First-principles data

Cr3CoAs4 (P2/m) by PET-OMat-S (machine-learned potential) -> volume per atom 16 Å^3/atom
21R-SiC (R3m) by GFN1-xTB (tight binding) -> effective mass of electrons 0.59 m₀; vs measured: SiC (phase not stated): electron mass = 0.6 m_e (mean value)
In3NAs2 (Imm2), (001) plane strained biaxially by +3% by PBEsol -> longest As–X distance (X = first-shell neighbor) 2.676 Å, εzz (z normal to the (001) plane) -4.033 %
InSbTe3 (Cm), 0.5 GPa by PBE0 -> computed minimum direct band gap 1.657 eV
RuNi2Si6 (P-3m1), on the lattice of RuMo2Si6 by r2SCAN -> N(E) within ~0.2 eV of EF 0.582 states/eV per atom
NbRuRhCo (Pmmm), +1.5% biaxial strain in the (001) plane by PW91 -> N(E) within ~0.2 eV of EF 0.917 states/eV per atom, average band velocity magnitude at EF 3.945 10⁵ m/s
ordered InP0.5Sb0.5 (R-3m) by PBEsol -> frequency of the lowest Γ-point optical mode (negative values denote imaginary frequencies) 78.74 cm⁻¹
WSiC2 (P6_3mc), (11-20) plane strained biaxially by -1% by PET-OMat-S (machine-learned potential) -> ΔE vs. the undeformed cell 3.036 meV atom⁻¹, average of the two in-plane principal stresses (tension taken as positive) -3.971 GPa